## gamma-cobalt orthosilicate, under biaxial strain of +3% in the (001) plane
AM05+U results
spin polarisation of the electronic states near the Fermi level: -99.99 %
maximum site-projected spin moment: 2.697 μB
lab value: unstrained Co2SiO4 (olivine, Pnma): ordered moment 3.3 μB (for Co, neutron diffraction)

## Fe6CoPt5 [P4/mmm], on the lattice of Fe6CoNi5
PBEsol results
spin polarisation of the electronic states near the Fermi level: 13.29 %
maximum site-projected spin moment: 2.327 μB

## La2MoN2O2 [P-6m2], at 10 GPa
LAK results
remark: doubtful
spin polarisation of the electronic states near the Fermi level: 13.00 %

## tetragonal Co2Ni3Cu3 [P4mm], under biaxial strain of -1% in the (110) plane
PBEsol results
spin polarisation of the electronic states near the Fermi level: -64.89 %
average in-plane stress (tensile positive): -2.251 GPa

## rhombohedral CoAl (cobalt aluminide) [R-3m]
PBE results
spin polarisation of the electronic states near the Fermi level: -42.29 %
maximum site-projected spin moment: 1.390 μB
intraband plasma frequency ω_p (isotropic average): 5.384 eV
bare in-plane plasma frequency ω_p,ab: 5.436 eV
c-axis Drude plasma frequency: 5.277 eV
ρ_0λ averaged over transport directions: 9.867 10⁻¹⁶ Ω m²

## tetragonal NiPd2Zn [P4/mmm]
PBEsol results
remark: doubtful
spin polarisation of the electronic states near the Fermi level: -26.64 %
maximum site-projected spin moment: 0.275 μB

## trigonal Mn3Co6In2Sb [P-3m1]
PBE results
remark: doubtful: the average over energy may be far from the value at the Fermi level itself, and can even change the other way
spin polarisation of the electronic states near the Fermi level: 33.98 %

## cubic Mn6AlSi [Pm-3], same cell size and shape as Mo6AlSi
PBE results
spin polarisation of the electronic states near the Fermi level: -27.63 %
maximum site-projected spin moment: 3.200 μB

## tetragonal BaSrTiRuO6 [P4mm]
vdW-DF2 results
remark: doubtful
spin polarisation of the electronic states near the Fermi level: 10.12 %
maximum site-projected spin moment: 0.240 μB

## rhombohedral YTiO3 [R-3c], same cell size and shape as YAlO3
PBE results
remark: doubtful
spin polarisation of the electronic states near the Fermi level: 51.61 %

## rhombohedral Li4Fe3CoO8 [R-3m], uniaxial [0001] strain of +1%, laterally clamped
PBEsol results
spin polarisation of the electronic states near the Fermi level: 0.84 %
maximum site-projected spin moment: 3.603 μB

## cubic ordered SrW0.5Mo0.5O3 [Fm-3m]
PBEsol results
remark: doubtful
spin polarisation of the electronic states near the Fermi level: 7.72 %
G_VRH: 81.20 GPa
VRH Young's modulus: 214.6 GPa
single-crystal elastic constant C11: 383.1 GPa
single-crystal elastic constant C12: 109.2 GPa
single-crystal elastic constant C44: 56.42 GPa

## VSe2 (vanadium diselenide), freestanding sheet, under an in-plane biaxial strain of +1.6%
PBEsol results
remark: not the ground state
spin polarisation of the electronic states near the Fermi level: -10.26 %
maximum site-projected spin moment: 0.404 μB
elastic strain energy: 4.817 meV atom⁻¹
mean in-plane stress (σ_xx + σ_yy)/2 (negative in compression): 1.397 N/m

## rhombohedral Fe2CoNi [R-3m]
PBEsol results
remark: doubtful
spin polarisation of the electronic states near the Fermi level: -45.37 %

## hexagonal TiTa2CN2 [P-6m2]
PBEsol results
spin polarisation of the electronic states near the Fermi level: 0.94 %
intraband plasma frequency ω_p (isotropic average): 4.250 eV
bare in-plane plasma frequency ω_p,ab: 4.720 eV
c-axis Drude plasma frequency: 3.105 eV
ρ_0λ averaged over transport directions: 10.20 10⁻¹⁶ Ω m²
basal-plane ρλ: 8.761 10⁻¹⁶ Ω m²

## Heusler TiCo2Sn [Fm-3m], at 3 GPa
PBEsol results
remark: doubtful: the average over energy may be far from the value at the Fermi level itself, and can even change the other way
spin polarisation of the electronic states near the Fermi level: 50.07 %